Within DFT-r2SCAN, N substituting for O in La3ScO (R-3m) (1 in 7) is found to have a substitutional energy of 3.14 eV.

Se substituting for O (site 1 of 2) in Rh2O3 (Pbcn) (1 in 24) was studied in DFT-HSE06, where its substitutional energy equals 3.68 eV.

Ga substituting for Ge in Ag2ZnGeTe4 (I-4) (1 in 4) was studied in SevenNet-l3i5 (machine-learned potential), where its substitutional energy equals -0.67 eV.

Bi_{Te} in a sheet of Ga2S2Te (site fraction 1/12) was studied in SOGGA (remark: doubtful: it includes the strain energy of another functional's geometry), where its substitutional energy equals 0.04 eV.

Bi_{Sc} in SrSc2O4 (Cmcm) (site fraction 1/12) was studied in DFT-HSE06, where its substitutional energy equals 7.32 eV.

Within DFT-HSE06, Lu_{Ba} in scheelite-type BaWO4 (I41/a) (site fraction 1/4) (remark: doubtful: it includes the strain energy of another functional's geometry) is found to have a substitutional energy of 1.93 eV.

Within DFT-r2SCAN, vanadium replacing Nb (site 2 of 5) in Nb14MoIn (P4/mmm) (site fraction 1/28) is found to have a substitutional energy of 0.40 eV.

Within DFT-PBEsol, Bi_{Si} in Fe2Si (P-3m1) (site fraction 1/12) is found to have a substitutional energy of 4.77 eV.

Cu_{Pt} in Pt3In2 (P63/mmc) (site fraction 1/24) was studied in DFT-r2SCAN, where its substitutional energy equals 0.74 eV.

Within DFT-HSE06, B_{O} in La3GaO (Pm-3m) (site fraction 1/8) (remark: doubtful: it includes the strain energy of another functional's geometry) is found to have a substitutional energy of 6.61 eV.

Mg substituting for Zn (site 2 of 2) in CaZn (P63/mmc) (1 in 16) was studied in optPBE-vdW, where its substitutional energy equals 0.73 eV.

Within PET-OMat-S (machine-learned potential), Ga_{Si} (next to 4 Hf and 4 Si) in HfSi2 (C2/c) (site fraction 1/20) is found to have a substitutional energy of 0.15 eV.

Within r2SCAN+rVV10+SOC, P_{Po} in Pb2Bi2S3Po2 (P-3m1) (site fraction 1/8) (remark: doubtful: it includes the strain energy of another functional's geometry) is found to have a substitutional energy of 0.86 eV.

Within DFT-PBEsol, W_{Mn} in orthorhombic MnAl6 (site fraction 1/4) is found to have a substitutional energy of 1.08 eV.

Zr substituting for Hf in ScHfTe4 (P2/m) (1 in 4) was studied in MACE-MPA-0 (machine-learned potential) (remark: doubtful: it includes the strain energy of another functional's geometry), where its substitutional energy equals -0.08 eV.

Ga_{Sb} in Hf2GeSb (R3m) (site fraction 1/13) was studied in PET-MAD-S 1.6 (machine-learned potential), where its substitutional energy equals 1.33 eV.

Within DFT (LDA), Sc substituting for Mo (5-fold site) in TlMo2O2Cl7 (P-1) (1 in 8) (remark: doubtful: it includes the strain energy of another functional's geometry) is found to have a substitutional energy of -1.81 eV.

Ag_{Ge} in Ge2N2O (Cm) (site fraction 1/12) was studied in DFT (LDA) (remark: doubtful: it includes the strain energy of another functional's geometry), where its substitutional energy equals 7.09 eV.

Se_{O} (site 3 of 3) in beta-Lu2Si2O7 (site fraction 1/28) was studied in optB86b-vdW (remark: doubtful: it includes the strain energy of another functional's geometry), where its substitutional energy equals 5.30 eV.

Within DFT-HSE06, Pd substituting for Ag (site 3 of 3) in Ag3Cu3Al (R3m) (1 in 12) is found to have a substitutional energy of -0.64 eV.

Within rSCAN, S_{I} in CsH2I (Pmmn) (site fraction 1/8) (remark: doubtful: it includes the strain energy of another functional's geometry) is found to have a substitutional energy of 2.59 eV.

Sr_{Ti} (next to 10 Pd and 4 Ti) in Ti3Pd5 (P4/mmm) (site fraction 1/12) was studied in MS-B86bl (remark: doubtful: it includes the strain energy of another functional's geometry), where its substitutional energy equals 2.91 eV.

Within DFT-PBEsol, Ge substituting for Ga in MoMnGaC (P-3m1) (1 in 8) is found to have a substitutional energy of 0.19 eV.

Within DFT-PBEsol, Al_{Ge} in K4Au7Ge2 (R-3m) (site fraction 1/4) is found to have a substitutional energy of 0.05 eV.

S_{O} in Ba4In2O (P21/m) (site fraction 1/4) was studied in DFT-r2SCAN (remark: doubtful), where its substitutional energy equals 1.90 eV.

O_{N} in Fe6Ga2N (P4/mmm) (site fraction 1/4) was studied in DFT-r2SCAN, where its substitutional energy equals -1.01 eV.

Within DFT-HSE06, Cu_{Hg} (site 1 of 3) in Ag4Hg3Sn2Se9 (P1) (site fraction 1/6) (remark: doubtful: it includes the strain energy of another functional's geometry) is found to have a substitutional energy of 0.52 eV.

Within vdW-DF3-opt2, Au_{Pt} (site 1 of 5) in VPt14Zn (P4/mmm) (site fraction 1/28) (remark: doubtful: it includes the strain energy of another functional's geometry) is found to have a substitutional energy of 0.02 eV.

Within SG4, I_{Te} in Na3TeH (P63/mmc) (site fraction 1/6) is found to have a substitutional energy of 0.80 eV.

Sb_{Se} (site 1 of 2) in Sn3S4Se2 (P3m1) (site fraction 1/14) was studied in r2SCAN+D3(BJ)-ATM, where its substitutional energy equals 2.17 eV.

Br_{Se} (8-fold site) in CmSe2 (P4/nmm) (site fraction 1/16) was studied in DFT (LDA) (remark: doubtful: it includes the strain energy of another functional's geometry), where its substitutional energy equals -0.30 eV.

In_{Ga} in La2Ni2Ga (C2/c) (site fraction 1/6) was studied in DFT-HSE06, where its substitutional energy equals 0.30 eV.